Task: estimate the transition-state theory on ωB97M-V//r²SCAN+rVV10 result for the reaction O-[C3H9Si]* + Si2Cl6 → O-Si(SiCl3)Cl2* + [C3H9Si]Cl at a full inhibitor layer of (dimethylamino)trimethylsilane (bound by SiMe3(NMe2) + H* → SiC3H9* + C2H7N; 0.7 per nm²) on methylated a-SiO2 (SiOCH model) with 2.8 Si-CH3 and 1.4 OH per nm² (A = 1.45 nm², P = 10 Pa) (remark: not checked against measurements; an unconfirmed saddle; one patch of a glass that a learned potential made; the slab may have a lower form; with estimated vibrations).
Answer: log10 of the net turnover frequency in s⁻¹ at 250 °C, neglecting competing reactions -18.8, log10 of the net turnover frequency in s⁻¹ at 400 °C, neglecting competing reactions -14.9 and log10 of the net turnover frequency in s⁻¹ at 550 °C, neglecting competing reactions -12.5